{"compound": "amorphous gallium zinc oxide with an atomic Ga:Zn ratio of 2:1", "system": "O atom (bonded to 2 Ga and 1 Zn; 3.05 Å from the defect) at an O vacancy (charge +2; the missing O was bonded to 2 Ga and 1 Zn; nearest metals Ga at 2.3 Å, Ga at 2.5 Å, Ga at 2.6 Å, Zn at 3.1 Å and Ga at 3.4 Å)", "method": "DFT (r2SCAN)", "remark": "not checked against measurements; a learned potential made the glass; without the cell's charged background, about 0.2 eV higher per unit of positive charge; with the core hole its sign may differ", "ΔE_B(O 1s, initial state) with respect to the pristine-film O average [eV]": -0.20, "ΔE_B(O 1s, initial state) with respect to the same site in the defect-free cell [eV]": -0.20}
{"compound": "amorphous oxide with a metal composition of In:Ga:Zn = 1:2:1", "system": "O atom (bonded to 1 In, 2 Ga and 1 Zn; 2.55 Å from the defect) at interstitial H (charge -1; as H on metal; nearest metals Ga at 1.6 Å, Zn at 2.1 Å, In at 2.8 Å, Zn at 3.0 Å and Zn at 3.2 Å)", "method": "DFT (r2SCAN)", "remark": "not checked against measurements; a learned potential made the glass; usually not the lowest form at this charge; without the cell's charged background, about 0.2 eV higher per unit of positive charge; with the core hole its sign may differ", "ΔE_B(O 1s, initial state) with respect to the pristine-film O average [eV]": 0.62, "ΔE_B(O 1s, initial state) with respect to the same site in the defect-free cell [eV]": -0.08}
{"compound": "amorphous In-Ga-Zn oxide (In:Ga:Zn = 5:1:6)", "system": "O atom (bonded to 3 In and 1 Ga; 2.61 Å from the defect) at an O vacancy holding one H (charge -1; as H on metal; the missing O was bonded to 2 In and 1 Ga; nearest metals Ga at 1.6 Å, In at 1.7 Å, In at 2.4 Å, Zn at 3.3 Å and Zn at 3.7 Å)", "method": "DFT (r2SCAN)", "remark": "not checked against measurements; a learned potential made the glass; it may ionize in a larger cell; metals trap two of the electrons, and in HSE06 such forms are almost never as stable as charge +1; without the cell's charged background, about 0.2 eV higher per unit of positive charge; with the core hole its sign may differ", "ΔE_B(O 1s, initial state) with respect to the pristine-film O average [eV]": -0.34, "ΔE_B(O 1s, initial state) with respect to the same site in the defect-free cell [eV]": -0.03}
{"compound": "amorphous oxide with a metal composition of In:Ga:Zn = 2:1:3", "system": "O atom (bonded to 4 Zn; 2.84 Å from the defect) at an O vacancy holding one H (charge -1; as H on metal; the missing O was bonded to 1 In and 2 Zn; nearest metals Zn at 1.2 Å, In at 1.8 Å, Zn at 2.0 Å, Zn at 3.2 Å and Zn at 3.3 Å)", "method": "DFT (r2SCAN)", "remark": "not checked against measurements; a learned potential made the glass; it may ionize in a larger cell; metals trap two of the electrons, and in HSE06 such forms are almost never as stable as charge +1; without the cell's charged background, about 0.2 eV higher per unit of positive charge; with the core hole its sign may differ", "ΔE_B(O 1s, initial state) with respect to the pristine-film O average [eV]": 0.16, "ΔE_B(O 1s, initial state) with respect to the same site in the defect-free cell [eV]": 0.29}
{"compound": "amorphous indium gallium oxide with an atomic In:Ga ratio of 1:1", "system": "O atom (bonded to 1 In and 2 Ga; to 2 In and 2 Ga without the defect; 2.67 Å from the defect) at an O vacancy (charge 0; the missing O was bonded to 3 In and 1 Ga; nearest metals In at 1.7 Å, Ga at 1.8 Å, In at 2.2 Å, In at 2.6 Å and Ga at 3.0 Å)", "method": "DFT (r2SCAN)", "remark": "not checked against measurements; a learned potential made the glass; with the core hole its sign may differ", "ΔE_B(O 1s, initial state) with respect to the pristine-film O average [eV]": 0.34, "ΔE_B(O 1s, initial state) with respect to the same site in the defect-free cell [eV]": 0.16}
{"compound": "amorphous oxide with a metal composition of In:Ga:Zn = 2:3:1", "system": "O atom (bonded to 3 In and 1 Zn; 3.96 Å from the defect) at an O vacancy (charge +2; the missing O was bonded to 3 In and 1 Ga; nearest metals In at 2.4 Å, In at 2.4 Å, In at 2.5 Å, Ga at 2.6 Å and Ga at 2.6 Å)", "method": "DFT (r2SCAN)", "remark": "not checked against measurements; a learned potential made the glass; includes a lasting rearrangement of the glass; without the cell's charged background, about 0.2 eV higher per unit of positive charge; with the core hole its sign may differ", "ΔE_B(O 1s, initial state) with respect to the pristine-film O average [eV]": 0.78, "ΔE_B(O 1s, initial state) with respect to the same site in the defect-free cell [eV]": 0.45}
{"compound": "amorphous In-Zn oxide (In:Zn = 2:1)", "system": "O atom (bonded to 4 In; 3.71 Å from the defect) at interstitial H (charge -1; as a hydroxyl; nearest metals Zn at 2.4 Å, Zn at 2.5 Å, In at 2.7 Å, In at 2.8 Å and In at 3.0 Å)", "method": "DFT (r2SCAN)", "remark": "not checked against measurements; a learned potential made the glass; metals trap two of the electrons, and in HSE06 such forms are almost never as stable as charge +1; includes a lasting rearrangement of the glass; without the cell's charged background, about 0.2 eV higher per unit of positive charge; with the core hole its sign may differ", "ΔE_B(O 1s, initial state) with respect to the pristine-film O average [eV]": -0.10, "ΔE_B(O 1s, initial state) with respect to the same site in the defect-free cell [eV]": 0.12}
{"compound": "amorphous indium gallium oxide with an atomic In:Ga ratio of 1:5", "system": "O atom (bonded to 1 In and 2 Ga; 3.36 Å from the defect) at interstitial H (charge -1; as a hydroxyl; nearest metals Ga at 2.5 Å, Ga at 2.5 Å, Ga at 2.6 Å, Ga at 2.6 Å and Ga at 2.9 Å)", "method": "DFT (r2SCAN)", "remark": "not checked against measurements; a learned potential made the glass; metals trap two of the electrons, and in HSE06 such forms are almost never as stable as charge +1; includes a lasting rearrangement of the glass; without the cell's charged background, about 0.2 eV higher per unit of positive charge; with the core hole its sign may differ", "ΔE_B(O 1s, initial state) with respect to the pristine-film O average [eV]": 0.24, "ΔE_B(O 1s, initial state) with respect to the same site in the defect-free cell [eV]": -0.14}